Simulation summary

[transition-state theory on rev-vdW-DF2//r²SCAN+rVV10 (no better than guessing on published processes)] bare Mo(110) vs. amorphous Si3N4, NH2 and NH densities 4.3 and 4.3 nm⁻², initial uptake of (diisopropylamino)silane after the inhibitor (dimethylamino)trimethylsilane (100 Pa; a full layer wherever it stays), precursor at 10 Pa (remark: this method missed its lab check on sticking probabilities; first steps on ideal surfaces, not a film's selectivity; one patch of a glass that a learned potential made; the slab has a lower form; this approach missed its lab check on selectivity; uptake on Mo(110) may be too high; uptake on Si3N4 may be too low): log10(R_Mo(110)/R_Si3N4) for uptake at 150 °C = 13.3, log10(R_Mo(110)/R_Si3N4) for uptake at 250 °C = 12.0, log10(R_Mo(110)/R_Si3N4) for uptake at 350 °C = 11.1